r²SCAN+rVV10 predicts that v_{Ag}^0 in Ag2CdGeTeSe3 [Cm] (at the Ag-rich extreme) has a formation enthalpy of 0.2 eV.
DFT-HSE06 predicts that SrZrTeO6 [P312] has a calculated VBM–CBM gap of 4.5 eV.
DFT-r2SCAN predicts that a (010) slab of SrCa(SO4)2 [P-1] has an ionisation energy of 7.7 eV.
r²SCAN+rVV10 gives v_{Te}^0 in Tm2SbTe3 [P-4m2] (at the Te-rich extreme) a formation enthalpy of 0.5 eV.
DFT-r2SCAN predicts that a (101) slab of Ni2PtSi6 [C2/c] (non-spin-polarized) has a work function φ of 4.7 eV.
a learned potential, harmonic, on a structure that the potential relaxed and DFT didn't gives Sr6Mg2Cd12SnAs14 [P-3] (element: Sn) a frequency of the softest zone-centre optic mode with a machine-learning interatomic potential (negative when imaginary) of 46 cm^-1, a highest Γ-point phonon frequency without LO-TO splitting (machine-learning potential) of 262 cm^-1, a minimum phonon frequency over cell-doubling q-points with a machine-learned interatomic potential (negative values denote imaginary frequencies) of 29 cm^-1, an imaginary soft-mode frequency from an ML potential (most negative value, 0 if none) of 0 cm^-1, a MLIP maximum phonon frequency of 266 cm^-1 and an average phonon frequency from a machine-learning interatomic potential of 128 cm^-1.
DFT-r2SCAN predicts that a (11-20) slab of GdGa2 [P6/mmm] has a work function φ of 4.2 eV.
DFT-r2SCAN predicts that the (110) surface of TbYSb2 [P4/mmm] has a surface energy of 0.6 J m⁻².
DFT-r2SCAN predicts that ZrCoNi4 [F-43m] has a spin polarization of the current (negative for minority spin) of -25 %, a smallest principal plasma frequency of 3.43 eV, a maximum plasma frequency over all directions of 3.43 eV, a ρλ product of 13.6 10⁻¹⁶ Ω m², a resistivity–mean free path product along the most favorable axis of 13.6 10⁻¹⁶ Ω m² and a product of bulk resistivity and mean free path along the least favourable axis of 13.6 10⁻¹⁶ Ω m².
r²SCAN+rVV10 predicts that Mo3Te4 [R-3] has a bulk modulus of 43 GPa.
DFT-r2SCAN predicts that Bi2O2(SO4) [C2/c] has a volume of 13 Å³/atom.
DFT-r2SCAN gives the (110) surface of Ti2BN [I41/amd] a surface energy of 2.1 J m⁻².
DFT-r2SCAN predicts that the (100) surface of SrCaCuScO3S [P4/nmm] has a surface energy of 0.9 J m⁻².
DFT-r2SCAN gives La3CdP3Te [R3m] a magnetic moment per atom of 0.0 μB per atom.
DFT-r2SCAN gives the (001) surface of Ce4FeCo3Si4 [P-42m] a work function φ of 2.2 eV.
DFT-r2SCAN gives Fe3B2 [P4/mbm] a max. atomic moment of 2.67 Bohr magnetons, a Js of 1.90 T, an absolute value of the spin polarization at EF of 32 % and a ferromagnetic stabilization energy relative to the lowest competing magnetic order of 125 meV per magnetic atom.
DFT-r2SCAN predicts that TbRu2P [Pnma] (remark: 4f moments left out) has a magnetic moment per atom of 0.0 μB per atom.
DFT-r2SCAN predicts that SrCaRh4 [P-3m1] has a magnetic moment per atom of 0.0 μB per atom.
band alignment (HSE06, as a correction to r²SCAN+rVV10) gives the (001) surface of N2H8ThW6S20Br8Cl6 [P-1] a CBM energy above the H⁺/H₂ level at pH 7 (HSE06) of 1.83 eV, a HSE06 driving force for water oxidation at pH 7 of -0.02 eV and a minimum HSE06 band-edge margin of the lowest-energy surface for straddling the water redox potentials at neutral pH of -0.02 eV.
DFT-r2SCAN predicts that a (11-20) slab of CaGa2AlAs3 [R3m] (remark: on (11−20), N next to Al, H to As and Ca) has an activation barrier Ea for NH3(ads) dissociation calculated with the r2SCAN functional of 1.01 eV and a transition-state energy ETS for dissociative adsorption of NH3 (r²SCAN) of -0.22 eV.
r²SCAN+rVV10 predicts that a (100) slab of La2ON [I41/amd] has a work function φ of 2.3 eV.
r²SCAN+rVV10 gives a neutral Te vacancy in Sr2MgGeTe [P63/mmc] a ΔM_tot per vacancy of 0.00 Bohr magnetons.
DFT-r2SCAN gives LiBeSb [P4/nmm] a magnetic moment per atom of 0.0 μB per atom.
r²SCAN+rVV10 gives TlBiSn6Te8 [Fm-3m] a bulk modulus of 44 GPa.